DFT results

According to HSE, an H interstitial defect near the Al2SiO5–GaN(0001) interface (2.5 Å into the amorphous Al2SiO5 from interface 1, the Ga face, (0001), of GaN against Al2SiO5, bonded to 1 O at charge +1, bonded to 1 Al + 1 Si at charge -1) (remark: one site in one model) has a net spin polarization N↑ − N↓ in charge state -1 of 0.00 μB, a d_min of the H atom (bond to Si, q = -1) of 1.589 Å and an intrinsic atomic orbital (IAO) partial charge of H in charge state -1 of -0.23 e. At the HSE level, the N_O centre near the interface of Al2O3-capped Al0.25Ga0.75N(0001) (a-Al2O3/Al0.25Ga0.75N(000-1) N-face, interface 2, 4.5 Å into the a-Al2O3, site bonded to 3 Al) (remark: one site in one model) shows a net spin polarization N↑ − N↓ in charge state -1 of 0.00 μB, a d_min of the N atom (bond to Al, q = -1) of 1.828 Å and an intrinsic atomic orbital (IAO) partial charge of N in charge state -1 of -1.12 e. According to HSE06-D3(BJ) on r2SCAN+rVV10 geometries, one H atom on free-standing graphene with an N-substituted divacancy (4 rim atoms replaced) (as landed) has a total spin magnetic moment of 1 μB. According to HSE, C on As's site with added H near the interface of Al2O3 on As-terminated In0.5Ga0.5As(001) (3.8 Å below the upper Al2O3/As-terminated In0.5Ga0.5As(001) interface (interface 1), in the In0.5Ga0.5As) (remark: one site in one model) has a net spin polarization N↑ − N↓ in charge state 0 of 0.00 μB. According to HSE, a Si vacancy with N in place of C beside it near the interface of nitrided SiO2 on the polar faces of 4H-SiC (3.2 Å from interface 1 into the 4H-SiC, Si-face (0001) 4H-SiC in contact with nitrided SiO2) (remark: one site in one model) has a net spin polarization N↑ − N↓ in charge state -1 of 2 μB and a largest Hirshfeld-projected spin on any one atom, an C atom, charge state -1 of 0.55 μB. At the HSE level, the Ga_As centre near the interface of HfO2-capped GaAs(110) (d = 1.1 Å from interface 1 on the GaAs side, upper GaAs (110) face contacting HfO2, 3×Ga + 1×Hf coordination) (remark: one site in one model) shows a net spin polarization N↑ − N↓ in charge state 0 of 0.00 μB, a shortest interatomic distance from the Ga atom to a bonded neighbor, Ga, charge state 0 of 2.417 Å and an intrinsic atomic orbital (IAO) partial charge of Ga in charge state 0 of -0.11 e. At the HSE level, OH on S's site in free-standing monolayer MoSSe (Janus 2H) (remark: such sites, shapes and spins missed their lab check) shows a spin magnetic moment per supercell, charge state +1 of 0.0 μB and a spin magnetic moment per supercell, charge state 0 of 1 μB. At the HSE level, interstitial hydrogen near the interface between GeO2 and Ge(110) (z = 1.3 Å into a-GeO2 (z = 0 at interface 2), nearest bonded atoms 1 O at q = +1 and 1 O at q = -1) (remark: one site in one model; the H stays a proton, with its electrons on the stack's own atoms; its depth differs with its charge) shows a net spin polarization N↑ − N↓ in charge state -1 of 0.00 μB, a d_min of the H atom (bond to O, q = -1) of 0.969 Å and an intrinsic atomic orbital (IAO) partial charge of H in charge state -1 of 0.38 e. According to HSE, a Si dangling bond (backed by one Ge, one O and one Si) with As in place of the Si near the interface of HfO2/SiO2 on Si0.5Ge0.5(001) strained to Si (0.6 Å below interface 1 on the Si0.5Ge0.5 side, top SiO2/Si0.5Ge0.5(001) interface) (remark: one site in one model) has a net spin polarization N↑ − N↓ in charge state 0 of 0.00 μB, a d_min of the As atom (bond to O, q = 0) of 1.830 Å and an intrinsic atomic orbital (IAO) partial charge of As in charge state 0 of 0.39 e. At the RPBE-D3(0) on r2SCAN+rVV10 geometries level, one Cl atom on free-standing monolayer h-BN with a single B vacancy whose 3 rim atoms are replaced by O (as landed) shows a total spin magnetic moment of 1 μB. At the HSE level, an O vacancy near the interfaces of Hf0.5Zr0.5O2 over SiO2 on Si(001) (4.6 Å into the amorphous Hf0.5Zr0.5O2 from interface 2, the first interface of SiO2 with Hf0.5Zr0.5O2, at a site bonded to 2 Hf + 1 Zr) (remark: one site in one model) shows a net spin polarization N↑ − N↓ in charge state +2 of 0.00 μB and a minimum Zr-Hf distance across the vacancy (q = +2) of 3.76 Å. According to HSE, an N dangling bond (back-bonded to two Si atoms) with added F near the Si3N4/Si(001) interface (at a depth of 4.4 Å in amorphous Si3N4 from interface 1) (remark: one site in one model) has a net spin polarization N↑ − N↓ in charge state 0 of 0.00 μB, a d_min of the F atom (bond to N, q = 0) of 1.426 Å and an intrinsic atomic orbital (IAO) partial charge of F in charge state 0 of -0.24 e. At the HSE level, interstitial hydrogen near the interface between HfSiO4 and Si(001) (0.2 Å into the amorphous HfSiO4 from interface 2, the lower (001) face of Si against HfSiO4, bonded to 2 Si at charge +1, bonded to 1 Si at charge -1) (remark: one site in one model) shows a net spin polarization N↑ − N↓ in charge state +1 of 0.00 μB, a d_min of the H atom (bond to Si, q = +1) of 1.651 Å and an intrinsic atomic orbital (IAO) partial charge of H in charge state +1 of -0.14 e. According to HSE06+D3(BJ), a Se vacancy with added F near the interface of h-BN on monolayer WSe2 (d = 1.6 Å from interface 1 into ML WSe2) (remark: one site in one model) has a net spin polarization N↑ − N↓ in charge state -1 of 0.00 μB, a d_min of the F atom (bond to W, q = -1) of 2.170 Å and an intrinsic atomic orbital (IAO) partial charge of F in charge state -1 of -0.55 e. At the HSE level, interstitial-type O defect near the interface of an orthorhombic HfO2(100) layer on non-crystalline SiO2 (z = 4.8 Å into a-SiO2 (z = 0 at interface 1), nearest bonded atoms 2 Si at q = 0 and 2 Si at q = -2) (remark: one site in one model; the defect moves or rebonds away from this site; its depth differs with its charge) shows a net spin polarization N↑ − N↓ in charge state -2 of 0.00 μB, a d_min of the O atom (bond to Si, q = -2) of 1.599 Å and an intrinsic atomic orbital (IAO) partial charge of O in charge state -2 of -0.92 e. At the HSE level, an O vacancy with added NH near the interface of orthorhombic Hf0.5Zr0.5O2(100) on amorphous SiO2 (0.3 Å into the orthorhombic Hf0.5Zr0.5O2 from interface 1) (remark: one site in one model; the passivant doesn't stay bonded at the defect; the defect moves or rebonds away from this site; its depth differs with its charge) shows a net spin polarization N↑ − N↓ in charge state +4 of 2 μB and a largest Hirshfeld-projected spin on any one atom, an N atom, charge state +4 of 1.07 μB.